{"formula": "SiSn", "sg": "P3m1", "xc": "GGA-PBEsol", "density of states within about 0.4 eV of the Fermi energy [states/eV per atom]": 0.175}
{"formula": "L11 PtCu", "sg": "#166", "xc": "GGA-PBEsol", "density of states within about 0.4 eV of the Fermi energy [states/eV per atom]": 0.495}
{"formula": "TaNbS₂Se₂", "sg": "#187", "xc": "rev-vdW-DF2", "remark": "doubtful", "density of states within about 0.4 eV of the Fermi energy [states/eV per atom]": 0.670}
{"formula": "YGe₃", "sg": "#15", "xc": "GGA-PBEsol", "density of states within about 0.4 eV of the Fermi energy [states/eV per atom]": 0.329}
{"formula": "TiNbN₂", "sg": "#25", "case": "tantalum on the niobium site (Ta_Nb), sublattice concentration 1/8", "xc": "GGA-PBE", "density of states within about 0.4 eV of the Fermi energy [states/eV per atom]": 0.574}
{"formula": "Sr2TiTaO6", "sg": "P4/mmm", "xc": "r2SCAN meta-GGA", "density of states within about 0.4 eV of the Fermi energy [states/eV per atom]": 0.211}
{"formula": "Hf3CN2", "sg": "P-3m1", "case": "under +0.8% of biaxial strain in the (0001) plane ({111} on the underlying cubic axes)", "xc": "r2SCAN meta-GGA", "density of states within about 0.4 eV of the Fermi energy [states/eV per atom]": 0.257}
{"formula": "TiNb", "sg": "Cmmm", "case": "neutral Nb vacancy, 32-atom cell", "xc": "GGA-PBE", "density of states within about 0.4 eV of the Fermi energy [states/eV per atom]": 1.644}